Relaxed structures from a DFT study of a free-standing (001) film of 6 cation layers cut from polar orthorhombic (Pca21) Hf0.5Zr0.5O2; polar axis c, Hf and Zr in alternate planes, 1×2 cell, with 2 × (OH⁻ added on the positive face and H⁺ added on the negative face), doped with 2 Nd for Hf and 1 O vacancy per 53 Å² cell

They can include metastable forms, forms that only their symmetry keeps from distorting, and reference structures, such as a clean host or a free molecule. Many lattices were held, and may come from another functional. Learned potentials proposed many of the starting structures, and made any amorphous part.

A film (4 H, 10 Hf, 2 Nd, 49 O and 12 Zr atoms), relaxed in r2SCAN+rVV10:
77
Lattice="5.0381 0 0 -0.0032 10.4978 0 0 0 30.9" pbc="T T F"
H 1.328 1.689 7.009
H 3.491 5.392 7.746
O 2.712 5.981 7.863
O 1.527 1.709 7.951
O 4.98 4.409 8.132
O 1.324 8.717 8.22
O 4.219 0.052 8.504
Nd 3.865 2.42 8.775
Nd 3.655 8.134 8.767
Zr 1.095 10.404 9.172
Zr 1.226 5.332 9.251
O 2.639 4.009 10.134
O 2.407 1.308 10.319
O 0.007 6.735 10.315
O 2.536 6.686 10.4
O 2.533 9.281 10.427
O 4.93 1.621 10.737
O 0.072 9.403 10.833
O 0.265 4.284 10.915
Hf 3.657 0.154 11.529
Zr 1.451 2.731 11.507
Hf 3.726 5.408 11.483
Zr 1.375 7.969 11.545
O 2.819 3.95 12.768
O 2.361 1.301 12.851
O 2.392 6.535 12.851
O 2.762 9.187 12.868
O 4.817 5.957 13.222
O 4.745 0.624 13.376
O 0.461 3.239 13.453
O 0.421 8.5 13.468
Hf 1.412 5.011 14.04
Zr 3.772 2.381 14.074
Zr 3.72 7.654 14.088
Hf 1.389 10.259 14.104
O 2.374 1.148 15.366
O 2.791 3.812 15.369
O 2.36 6.394 15.359
O 2.755 9.052 15.393
O 4.725 1.842 15.919
O 0.399 4.523 15.874
O 4.7 7.107 15.923
O 0.392 9.763 15.991
Hf 3.706 0.129 16.645
Zr 1.383 2.721 16.569
Hf 3.736 5.349 16.606
Zr 1.371 7.97 16.606
O 2.352 1.353 17.902
O 2.378 6.583 17.88
O 2.751 9.223 17.902
O 2.791 3.991 18.012
O 0.378 3.231 18.304
O 4.772 5.948 18.375
O 4.672 0.689 18.535
O 0.39 8.52 18.507
Hf 1.345 4.995 19.113
Zr 3.727 7.624 19.122
Hf 1.347 10.31 19.106
Zr 3.758 2.465 19.277
O 2.27 1.105 20.404
O 4.962 4.227 20.438
O 2.317 6.413 20.402
O 2.669 9.035 20.36
O 2.452 3.833 20.761
O 4.73 6.947 21.148
O 0.205 9.622 21.116
O 4.596 1.745 21.165
Hf 3.439 0.006 21.65
Hf 3.744 5.282 21.68
Zr 1.466 8 21.661
Zr 0.934 2.939 21.878
O 2.301 6.294 22.937
O 2.51 9.224 22.884
O 2.277 1.6 22.952
O 4.853 4.162 22.968
H 2.147 1.304 23.857
H 2.362 6.388 23.891

A film (4 H, 10 Hf, 2 Nd, 49 O and 12 Zr atoms), relaxed in r2SCAN+rVV10:
77
Lattice="5.0381 0 0 -0.0032 10.4978 0 0 0 30.9" pbc="T T F"
H 3.962 0.466 7.017
H 0.78 8.034 7.823
O 3.922 0.891 7.879
O 1.986 6.927 7.933
O 0.047 8.68 8.053
O 1.261 3.504 8.252
O 4.308 5.61 8.575
Nd 3.865 3.077 8.84
Nd 1.068 0.232 9.004
Zr 3.57 7.545 8.976
Zr 1.215 5.324 9.06
O 2.685 9.208 10.049
O 2.491 1.497 10.261
O 2.63 4.152 10.395
O 2.299 6.598 10.423
O 4.95 1.784 10.518
O 0.189 4.46 10.826
O 4.739 7.161 10.795
O 0.269 9.78 10.911
Hf 3.657 0.295 11.46
Zr 1.393 2.876 11.48
Zr 1.359 8.149 11.512
Hf 3.673 5.522 11.597
O 2.729 9.37 12.731
O 2.34 1.455 12.793
O 2.754 4.095 12.878
O 2.322 6.723 12.871
O 4.719 0.813 13.271
O 0.394 3.395 13.403
O 4.711 6.03 13.408
O 0.394 8.651 13.442
Hf 1.35 10.425 14.028
Zr 3.714 2.542 14.061
Hf 1.363 5.155 14.095
Zr 3.702 7.799 14.073
O 2.33 1.292 15.324
O 2.715 9.216 15.316
O 2.747 3.95 15.415
O 2.316 6.555 15.37
O 4.689 1.985 15.886
O 0.363 4.66 15.913
O 4.647 7.274 15.943
O 0.349 9.917 15.928
Hf 3.67 0.276 16.606
Zr 1.339 2.855 16.58
Hf 3.69 5.503 16.611
Zr 1.338 8.134 16.571
O 2.322 1.492 17.878
O 2.328 6.734 17.875
O 2.709 9.37 17.857
O 2.76 4.139 18.03
O 0.35 3.365 18.318
O 4.725 6.089 18.382
O 4.638 0.835 18.502
O 0.348 8.674 18.471
Hf 1.307 5.144 19.114
Zr 3.691 7.772 19.099
Hf 1.307 10.455 19.082
Zr 3.718 2.611 19.271
O 2.632 9.181 20.331
O 2.241 1.25 20.377
O 4.924 4.376 20.44
O 2.283 6.561 20.395
O 2.414 3.982 20.768
O 4.694 7.098 21.14
O 0.17 9.769 21.082
O 4.563 1.891 21.156
Hf 3.404 0.152 21.625
Zr 1.43 8.145 21.64
Hf 3.707 5.434 21.677
Zr 0.894 3.09 21.879
O 2.238 1.737 22.933
O 2.261 6.448 22.93
O 2.474 9.373 22.859
O 4.811 4.311 22.968
H 2.092 1.411 23.827
H 2.323 6.549 23.883
